Computed values

Compound  Symmetry  System  Method  Remark  Result
non-crystalline InGaZnO$_{4}$  -  O atom (bonded to 2 In and 2 Zn; 3.26 Å from the defect) at an O vacancy holding one H (charge -1; as H on metal; the missing O was bonded to 3 In and 1 Zn; nearest metals Zn at 1.5 Å, Zn at 1.7 Å, Zn at 1.8 Å, Zn at 2.4 Å and Zn at 3.2 Å)  r2SCAN  not checked against measurements; a learned potential made the glass; metals trap two of the electrons, and in HSE06 such forms are almost never as stable as charge +1; includes a lasting rearrangement of the glass; without the cell's charged background, about 0.2 eV higher per unit of positive charge; with the core hole its sign may differ  initial-state O 1s binding-energy shift (relative to its element's mean in the defect-free film) -0.32 eV; initial-state O 1s binding-energy shift (relative to the same atom without the defect) -0.23 eV
amorphous SiO2 with 4.1 OH per nm²  -  reaction [C4H11O2Si]* + Mo(CO)6 → [C4H11O2Si]Mo(CO)5* + CO at a full inhibitor layer of butyltrihydroxysilane (bound by Si(nBu)(OH)3 + H* → SiC4H11O2* + H2O; 2.8 per nm²), less one molecule per cell,, 1.45 nm² cell  r2SCAN+rVV10  not checked against measurements; one patch of a glass that a learned potential made; the slab has a lower form  transition-state energy (relative to the separated reactants) 0.55 eV; activation barrier (from the adsorbed state) 1.35 eV; reaction energy (from the separated reactants to the adsorbed products) 0.16 eV; reaction energy (from the separated reactants to the separated products) 0.17 eV
the reaction Rh(CH2CHCH2)3* → Rh(CH2CHCH2)2* + CH2CHCH2* on Rh(111) precovered with 5.7 NH per nm²  -  1.57 nm² cell  harmonic transition-state theory on optB88-vdW//rev-vdW-DF2  the same calculation in rev-vdW-DF2 missed its lab check on clean surfaces' barriers; no saddle, and the path may rise further; may be too fast, as any rise to the separated fragments isn't counted  log10 of the forward rate constant in s⁻¹ (200 °C) 4.2; log10 of the forward rate constant in s⁻¹ (300 °C) 5.7; log10 of the forward rate constant in s⁻¹ (400 °C) 6.8
CCHCHC(O)CHC adsorbed on the Ru(10$\bar{1}$5) surface  -  -  rev-vdW-DF2  -  shortest bond from adsorbate C to surface Ru 2.00 Å; shortest bond from adsorbate O to surface Ru 2.21 Å; longest C-C bond length within the adsorbate 1.46 Å; C-O bond length within the adsorbate 1.32 Å
gaseous RuOBr4  -  name: tetrabromooxoruthenium  CCSD(T)//ωB97X-D3(BJ)  not checked against measurements  vertical ionization energy 9.56 eV; adiabatic ionization energy (the cation is rearranged) 9.50 eV; vertical electron affinity 3.55 eV; adiabatic electron affinity 4.25 eV; anion vertical detachment energy 4.45 eV
gaseous W(CO)3(N2)  -  name: tricarbonyl(dinitrogen)tungsten  binary-encounter-Bethe (BEB) theory on Hartree-Fock orbitals with an ωB97M-V threshold  not checked against measurements; its ionization threshold is unsure; Hartree-Fock's electronic state may differ from DFT's  total electron-impact ionization cross section at 8 eV 0.0492 Å²; total electron-impact ionization cross section at 10 eV 1.05 Å²; total electron-impact ionization cross section at 12 eV 2.12 Å²; total electron-impact ionization cross section at 15 eV 3.43 Å²; total electron-impact ionization cross section at 20 eV 5.94 Å²; total electron-impact ionization cross section at 30 eV 10.8 Å²
glassy Al$_{2}$O$_{3}$  -  one Ne atom, migration bottleneck of one amorphous cell, 5 Al and 5 O in the ring, nearest atom of the unperturbed glass 1.82 Å from the centre, shortest contact Ne···Al = 2.01 Å, at the saddle point  r2SCAN+rVV10  a learned potential made the glass  Bader charge of Ne -0.08 e; largest displacement of an atom of the glass 0.43 Å; strain energy of the glass 0.76 eV
He + I system (two neutral atoms in free space)  -  lowest electronic state found, head-on collision, vs. center-of-mass energy  scalar-relativistic LDA  not checked against measurements  distance of closest approach (at 1 eV) 1.873 Å; distance of closest approach (at 3 eV) 1.581 Å; distance of closest approach (at 10 eV) 1.245 Å; distance of closest approach (at 30 eV) 0.962 Å; distance of closest approach (at 100 eV) 0.696 Å; distance of closest approach (at 300 eV) 0.4736 Å
Si(111), with one H on each top Si atom  -  etch step (*Si)SiH(OH)2 + HF(g) + H2O(g) → *SiH + H2O(g) + SiHF(OH)2(g) (HF breaking the last Si-Si back bond, with H2O as the proton's relay), 1.15 nm² cell  transition-state theory on ωB97M-V//r2SCAN+rVV10 with a CCSD(T) cluster correction  r2SCAN+rVV10 missed its lab check on barriers; a lower path may exist  log10 of the rate constant of crossing the barrier in s⁻¹ (from the adsorbed state, 25 °C) -21.1; log10 of the rate constant of crossing the barrier in s⁻¹ (from the adsorbed state, 250 °C) -7.1; log10 of the rate constant of crossing the barrier in s⁻¹ (from the adsorbed state, 600 °C) 0.3
aqueous cleavage of the Sn-O bond of Sn(OH)3-OZn(OH)(H2O)2 (a cluster model of an oxide of In, Ga, Zn or Sn, such as IGZO or ITO) by F⁻  -  3 additional explicit water molecules, 1 M etchant, pathway in which the metal first binds the incoming group  PBE0-D3(BJ)/SMD//B3LYP-D4  this method missed its lab check; the change with temperature is unreliable; the metal has fewer neighbors than in many solids, so may react far more easily than its film; the metal may hold too few waters; ωB97M-V's barriers on metals are below measured ones; forms with a further bridge, which can be much lower, were left out  log10 of the Eyring rate per bond in s⁻¹ (80 °C, 1 mol/L of etchant) 5.5
β-Si$_{3}$N$_{4}$  -  nearest-neighbor $\mathrm{P_{Si}}$–$\mathrm{C_{Si}}$ pair, charge 0, spin 1/2, about C1 symmetry, nucleus: N with 1 C at 1.44 Å and 2 Si at 1.75 to 1.76 Å, 1.44 Å from the atom with the most spin  HSE06  -  net p spin on the atom (in its PAW sphere) 0.020 electrons
O-doped Σ7 (321)[$\bar{1}$11] symmetric tilt grain boundary in bcc Mo  -  one segregated atom for every 0.93 nm² of boundary  r2SCAN  not checked against measurements  free-surface segregation energy from an interstitial site in bulk Mo (negative if bound) (solute at its most stable site on either fracture surface) -4.17 eV
TiC(100)-supported Ir_6 cluster (bare support)  -  lowest-lying isomer found, unreacted with the support  r2SCAN+rVV10  this method missed its lab check; a larger cell may hold a lower, longer shape; rests on an intact structure that is metastable against reacting with the surface  energy to detach one atom as an isolated adatom 2.05 eV
dissociative ionization of gaseous SiCl$_{3}$(O$_{2}$CH) by electron impact to give SiCl$_{3}$, rearranged O$_{2}$CH⁺ and 2 outgoing electrons  -  -  B2GP-PLYP-D3(BJ)//ωB97X-D3(BJ)  not checked against measurements  thermochemical threshold energy at 0 K 12.50 eV
third transition state in the aqueous cleavage of the Si-Si bond of SiH(OH)-SiH2 in the ring SiH(OH)(SiH2)3 (a cluster model of amorphous silicon) by HF  -  3 further explicit waters, etchant at 1 mol/L, associative path; at this point: H transfer  B3LYP-D4/C-PCM  -  Si-Si distance (bond to the leaving group) 4.260 Å; magnitude of the imaginary frequency 811 cm-1
BN  F-43m  P on N's site, neutral, 1e20 defects/cm³  r2SCAN + T-matrix and Boltzmann transport  this method missed its lab check  lattice thermal conductivity at 200 K 1050 W/(m K); lattice thermal conductivity at 400 K 389 W/(m K); lattice thermal conductivity at 600 K 294 W/(m K)